Simulation summary

r2SCAN run on ZrCuGeP [P4/nmm, No. 129], (100) surface, outermost layer ZrCuGeP, subsurface ZrCuGeP finished: E_surf = 1.67 J/m^2
r2SCAN run on Ba2IrO4 [I4/mmm, No. 139], (101) surface, outermost layer a half-occupied layer of O, subsurface Ba finished: E_surf = 0.96 J/m^2
r2SCAN run on Ti6CN2 [P42/mnm, No. 136], (100) surface, outermost layer 3 Ti, subsurface CN2 finished: E_surf = 3.00 J/m^2
r2SCAN run on PtCuIn4 [P4/mmm, No. 123], (101) surface, outermost layer 2 In, subsurface PtCu finished: E_surf = 0.84 J/m^2
r2SCAN+U run on Sr2MnSi2O7 [P-421m, No. 113], (100) surface, outermost layer O, subsurface Sr finished: E_surf = 1.26 J/m^2
r2SCAN+rVV10 run on Au3Sn2Sb2 [C2/m], (40-1) surface, ending in Sn over Au finished: E_surf = 0.67 J/m^2
r2SCAN+U+rVV10 run on C20H28CoNa2O26 [P-1, No. 2], (110) surface, outermost layer HO3, subsurface CH5O finished: E_surf = 0.20 J/m^2
r2SCAN run on BiSc3S6 [P21/m, No. 11], (10-1) surface, outermost layer S, subsurface Sc finished: E_surf = 0.47 J/m^2
r2SCAN run on LaP2 [Cc, No. 9], (010) surface, outermost layer La2P, subsurface 2 P finished: E_surf = 0.90 J/m^2
r2SCAN run on D023-ZrGa3 [I4/mmm], (101) surface, ending in half a plane of Ga over Ga, Ga and Zr finished: E_surf = 1.34 J/m^2
r2SCAN+rVV10 run on inverse perovskite Ba3PbO [Pm-3m], (110) surface, ending in half a plane of Ba over BaPbO finished: E_surf = 0.64 J/m^2
r2SCAN run on Zr5Pb3O [P63/mcm, No. 193], (11-22) surface, outermost layer Zr2Pb, subsurface 2 Pb finished: E_surf = 1.16 J/m^2
r2SCAN run on Ba2WO5 [Pnma], (100) surface, ending in BaO2 (out of BaWO2) over O, W (out of BaWO2) and BaO finished: E_surf = 0.60 J/m^2
r2SCAN run on Sc6WO12 [R-3, No. 148], (10-11) surface, outermost layer 2 O, subsurface Sc finished: E_surf = 1.47 J/m^2
r2SCAN+rVV10 run on Rb2PdSe2 [Immm], (001) surface, ending in Rb over PdSe2 finished: E_surf = 0.50 J/m^2
r2SCAN run on Li2TaO3 [Immm], (105) surface, ending in Li over O finished: E_surf = 0.99 J/m^2